* IrPt [R-3m], (10-10) surface, 6.3 Å film: PET-MAD-S 1.6 (machine-learned potential) surface energy σ 2.20 J/m²
* (110)-oriented VCo2Sn surface [No. 225], d_slab = 4.2 Å: PET-OMat-S (machine-learned potential) surface energy σ 1.32 J/m²
* HfTiO4 [P21212], (010) surface, 5.1 Å film: PET-OMat-S (machine-learned potential) surface energy σ 0.99 J/m²
* (11-20)-oriented AgAuSSe surface [No. 160], d_slab = 4.0 Å: PET-OMat-S (machine-learned potential) surface energy σ 0.03 J/m²
* (100)-oriented orthorhombic PdSe2 surface, d_slab = 12.6 Å: PET-MAD-S 1.6 (machine-learned potential) surface energy σ 0.26 J/m²
* (10-10)-oriented Al5GaN6 surface [No. 157], d_slab = 14.1 Å: LDA (remark: doubtful: it includes the strain energy of another functional's geometry) surface energy σ 2.72 J/m²
* wurtzite InSb [P63mc], (11-20) surface, 9.4 Å film: PET-OMat-S (machine-learned potential) surface energy σ 0.32 J/m²
* (111)-oriented CdH2 surface [No. 225], d_slab = 8.8 Å: PET-OMat-S (machine-learned potential) surface energy σ 0.10 J/m²
* (110)-oriented LaPtGe surface [No. 109], d_slab = 7.6 Å: r2SCAN+rVV10 (remark: doubtful: it includes the strain energy of another functional's geometry) surface energy σ 1.28 J/m²
* Cd2SSe [Pmn21], (100) surface, 6.2 Å film: LDA surface energy σ 0.46 J/m²
* (0001)-oriented α-Ti surface [No. 194], d_slab = 16.2 Å: LDA (VWN) (remark: doubtful: it includes the strain energy of another functional's geometry) surface energy σ 2.16 J/m² [lab value: Ti (P63/mmc): mean surface energy = 1.7 J/m²]
* (11-20)-oriented 2H-CuAlO2 surface [No. 194], d_slab = 5.7 Å: rigid-ion Morse (force field) surface energy σ 1.34 J/m²